First-principles data

DFT-r2SCAN run on VTaO4 (I-4m2), no spin (remark: doubtful: it includes the strain energy of another functional's geometry) finished: energy relative to the ferromagnetic start = 1076 meV per V atom